First-principles data

Calculations on an interstitial chlorine atom in stannite-type Cu2HgSnTe4 with the study of a defect (r2SCAN, against HSE06's band edges) yield a mid-gap defect formation energy in the most favourable chemical-potential limit of 1.90 eV and a ΔE$_f$ of the interstitial (E$_F$ at mid-gap, μ of the pure element) of 0.42 eV. Calculations on Be incorporated on the B sublattice in boron carbide (B$_4$C) [Cm] with the study of a defect (r2SCAN, against HSE06's band edges) yield a mid-gap defect formation energy in the most favourable chemical-potential limit of 1.13 eV. Calculations on F incorporated on the O sublattice in Bi24 O41 V2 [P222] with the study of a defect (r2SCAN, against HSE06's band edges) yield a mid-gap defect formation energy in the most favourable chemical-potential limit of 0.42 eV. With the study of a defect (r2SCAN, against HSE06's band edges), we obtain for As incorporated on the Si sublattice in Cd1 Mg1 P4 Si2 [I$\bar{4}$] a mid-gap defect formation energy in the most favourable chemical-potential limit of 1.10 eV and a defect formation energy at mid-gap on the lowest-energy site under the most favorable growth conditions of 1.10 eV. Calculations on Sb on Mo's site in Cu2MoO4 [Fddd] with the study of a defect (r2SCAN, against HSE06's band edges, with one trapped carrier's self-interaction removed) yield a mid-gap defect formation energy in the most favourable chemical-potential limit of 1.45 eV. With the study of a defect (r2SCAN, against HSE06's band edges), we obtain for Cl at an interstitial site in O16 Sr2 Zr7 [R$\bar{3}$] a mid-gap defect formation energy in the most favourable chemical-potential limit of 3.74 eV and a ΔE$_f$ of the interstitial (E$_F$ at mid-gap, μ of the pure element) of 2.31 eV. With the study of a defect (r2SCAN+rVV10, against HSE06's band edges, with one trapped carrier's self-interaction removed), we obtain for Ag incorporated on the Mg sublattice in Cd3 Mg2 S4 Te1 [I$\bar{4}$m2] a mid-gap defect formation energy in the most favourable chemical-potential limit of 0.41 eV and a defect formation energy at mid-gap on the lowest-energy site under the most favorable growth conditions of 0.41 eV. Calculations on Co at an interstitial site in As1 In1 Se1 Zn1 [R3m] with the study of a defect (r2SCAN+rVV10, against HSE06's band edges) yield a mid-gap defect formation energy in the most favourable chemical-potential limit of 1.81 eV and a ΔE$_f$ of the interstitial (E$_F$ at mid-gap, μ of the pure element) of 1.81 eV. With the study of a defect (r2SCAN, against HSE06's band edges), we obtain for H at an interstitial site in Cu6 S8 Se4 Sn3 Zn3 [Cm] a mid-gap defect formation energy in the most favourable chemical-potential limit of 1.45 eV. With the study of a defect (r2SCAN+rVV10, against HSE06's band edges), we obtain for H at an interstitial site in As2 Cs3 In1 [Ibam] a mid-gap defect formation energy in the most favourable chemical-potential limit of 0.84 eV. Calculations on Cu incorporated on the Hg sublattice in ordered Hg$_{0.25}$Zn$_{0.75}$S [Pmn2$_1$] with the study of a defect (r2SCAN, against HSE06's band edges, with one trapped carrier's self-interaction removed) yield a mid-gap defect formation energy in the most favourable chemical-potential limit of 0.27 eV. With the study of a defect (r2SCAN, against HSE06's band edges), we obtain for Pd incorporated on the Al sublattice in ordered Ga$_{0.875}$Al$_{0.125}$P [F$\bar{4}$3m] a mid-gap defect formation energy in the most favourable chemical-potential limit of 1.98 eV and a defect formation energy at mid-gap on the lowest-energy site under the most favorable growth conditions of 1.98 eV. Calculations on Zn at an interstitial site in rhombohedral arsenic telluride with the study of a defect (r2SCAN+rVV10, against HSE06's band edges) yield a mid-gap defect formation energy in the most favourable chemical-potential limit of 1.37 eV and a ΔE$_f$ of the interstitial (E$_F$ at mid-gap, μ of the pure element) of 0.30 eV. Calculations on Cr incorporated on the Al sublattice in Al2 O5 Sn1 [Cmcm] with the study of a defect (r2SCAN, against HSE06's band edges) yield a mid-gap defect formation energy in the most favourable chemical-potential limit of 0.19 eV. Calculations on Cu incorporated on the Si sublattice in high-temperature barium metasilicate with the study of a defect (r2SCAN, against HSE06's band edges) yield a mid-gap defect formation energy in the most favourable chemical-potential limit of 1.85 eV. With the study of a defect (r2SCAN+rVV10, against HSE06's band edges), we obtain for Mg incorporated on the Sc sublattice in Ba1 Sc2 Te4 [Pnma] a mid-gap defect formation energy in the most favourable chemical-potential limit of 0.02 eV. With the study of a defect (r2SCAN, against HSE06's band edges), we obtain for the O self-interstitial in Ir1 O6 Y3 [R$\bar{3}$] a mid-gap defect formation energy in the most favourable chemical-potential limit of -0.25 eV and a ΔE$_f$ of the interstitial (E$_F$ at mid-gap, μ of the pure element) of -1.74 eV. With the study of a defect (r2SCAN, against HSE06's band edges), we obtain for Sc incorporated on the Ti sublattice in O8 Ti3 Zn2 [P6$_3$mc] a mid-gap defect formation energy in the most favourable chemical-potential limit of 0.56 eV. Calculations on Zn at an interstitial site in Lu$_3$Ga$_5$O$_{12}$ garnet with the study of a defect (r2SCAN, against HSE06's band edges, with one trapped carrier's self-interaction removed) yield a mid-gap defect formation energy in the most favourable chemical-potential limit of 2.45 eV and a ΔE$_f$ of the interstitial (E$_F$ at mid-gap, μ of the pure element) of 2.45 eV. With the study of a defect (r2SCAN, against HSE06's band edges), we obtain for Pb incorporated on the Ca sublattice in Ca1 O5 Ti2 [Pmmn] a mid-gap defect formation energy in the most favourable chemical-potential limit of 0.24 eV. With the study of a defect (r2SCAN, against HSE06's band edges), we obtain for interstitial Au in MgZnS2 [P-4m2] a mid-gap defect formation energy in the most favourable chemical-potential limit of 2.38 eV and a ΔE$_f$ of the interstitial (E$_F$ at mid-gap, μ of the pure element) of 2.38 eV. With the study of a defect (r2SCAN, against HSE06's band edges, with one trapped carrier's self-interaction removed), we obtain for Ge incorporated on the As sublattice in Al1 As1 Se1 Zn1 [R3m] a mid-gap defect formation energy in the most favourable chemical-potential limit of 0.69 eV. Calculations on Fe incorporated on the Si sublattice in Ge2 Se6 Si1 [C2/c] with the study of a defect (r2SCAN+rVV10, against HSE06's band edges) yield a mid-gap defect formation energy in the most favourable chemical-potential limit of 0.59 eV and a defect formation energy at mid-gap on the lowest-energy site under the most favorable growth conditions of 0.59 eV. Calculations on a Sc vacancy defect in scheelite scandium vanadate with the study of a defect (r2SCAN, against HSE06's band edges) yield a mid-gap defect formation energy in the most favourable chemical-potential limit of 3.60 eV.